Simulation summary

At the level of a mean-field microkinetic model on RPBE//rev-vdW-DF2 (worse than guessing on published processes), thermal ALD of WSi2 on Si-terminated tetragonal WSi2(112) from WCl5, then SiH3CH3 (doses: 10 Pa for 2 s then 100 Pa for 10 s, with 5 s purges) (remark: this model missed its lab check; some by-products' volatility is assumed; saturation is unsure, as dense layers rebuild the surface; no growth of WSi2; that may be false, as this functional puts deposition too far uphill) shows a net Si deposition per ALD cycle at 100 °C of -0.012 atoms/nm² and a net W deposition per ALD cycle at 100 °C of 0.00 atoms/nm².